{"compound": "FeRhSi2", "space_group": "P4/mmm", "method": "SCAN", "remark": "doubtful: it includes the strain energy of another functional's geometry", "E_form [eV/atom]": -0.5}
{"compound": "RbKBr2F2", "space_group": "Cmcm", "system": "(100) plane strained biaxially by +1.5%", "method": "PET-MAD-S 1.6+D3(BJ) (machine-learned potential)", "strain energy per atom [meV per atom]": 2.162, "half-trace of the in-plane stress tensor (compression negative) [GPa]": 0.875}
{"compound": "ordered Mg0.25Cd0.75O", "space_group": "P-43m", "system": "uniaxially strained by +1.5% along [110]", "method": "HSE06", "density ρ [g cm⁻³]": 5.846, "mean nearest-neighbor separation [Å]": 2.067, "shortest bond length from O to its first coordination sphere [Å]": 1.988, "distance from O to its farthest first-shell neighbor [Å]": 2.199, "average Poisson strain [%]": -0.593}
{"compound": "BiGaSe3", "space_group": "R3m", "method": "r²SCANh", "calculated direct band gap [eV]": 1.236}
{"compound": "SnZn3TeSe3", "space_group": "Pm", "method": "PET-MAD-S 1.6 (machine-learned potential)", "remark": "without LO-TO splitting", "highest Γ-point phonon frequency [cm⁻¹]": 225}
{"compound": "Ru2Al3", "space_group": "P-3m1", "method": "optPBE-vdW", "remark": "without LO-TO splitting", "highest Γ-point phonon frequency [cm⁻¹]": 354}
{"compound": "CaAgSbO4", "space_group": "I-4", "system": "same cell size and shape as CaAgAsO4", "method": "PBEsol", "remark": "doubtful", "mean high-frequency relative permittivity": 3.766, "long-wavelength refractive index n∞ averaged over polarisation directions": 1.941}
{"compound": "Cs4AuLiAs2", "space_group": "C2/m", "method": "r2SCAN", "remark": "doubtful", "hole effective mass (harmonic mean over directions) [m_0]": 1.391}
{"compound": "B2 IrAl", "space_group": "Pm-3m", "system": "+1.5% biaxial strain in the (110) plane", "method": "MACE-MPA-0 (machine-learned potential)", "atomic volume [Å³/atom]": 14}
{"compound": "In4PAsSb2", "space_group": "R3m", "method": "r2SCAN", "atomic volume [Å³/atom]": 31}
{"compound": "AuF2", "space_group": "Cmce", "system": "[001] axis strained by +2%, remaining dimensions unchanged", "method": "HISS", "calculated energy gap [eV]": 0.0}
{"compound": "LiScC", "space_group": "F-43m", "system": "uniaxially strained by +2% along [111]", "method": "r2SCAN", "strain energy per atom [meV per atom]": 1.754, "tension-positive uniaxial stress [GPa]": 2.348}